DFT results

Nb$_2$TiBaO$_8$ (No. 164), uniaxially strained by +1.5% along [11$\bar{2}$0]
functional: DD-r2SCANH
theoretical band gap: 5.67 eV

Sc$_2$ZnSSe$_3$ (No. 1)
functional: DFT-HSE06
theoretical band gap: 2.82 eV

W3Ag (Immm)
functional: DFT-r2SCAN
electron-phonon coupling constant λ: 0.578
electrons' mean free path at 300 K: 4.248 nm

Ga$_2$ZnSe$_3$S (No. 8)
functional: r2SCAN+D4
remark: doubtful
hole mass (harmonic mean over directions): 0.370 m_e

Ru2Pt (P-62m)
functional: DFT-r2SCAN
phonon-limited resistivity at 300 K: 26.9 μΩ cm

TaRbF$_3$ (No. 221), ε$_{biax}$ = -2.25% in the (001) plane
functional: DFT-HSE06
lowest optical phonon at the zone centre (negative if imaginary): 66.93 cm⁻¹

Ba2Zn2SiGa (P-6m2)
functional: PET-MAD-S 1.6 (machine-learned potential)
formation energy: -0.43 eV/atom

PdRb$_2$O$_2$ (No. 71)
functional: DFT-PBEsol
transverse speed of sound in a polycrystal: 2.093 km/s
elastic Debye temperature: 268.3 K